Computed values

- LuY₂K₃Te₆ (No. 12): LDA (VWN) (remark: doubtful: it includes the strain energy of another functional's geometry) enthalpy of mixing ΔH_mix from the R3̄m end members KLuTe₂ and KYTe₂ 0.614 meV/atom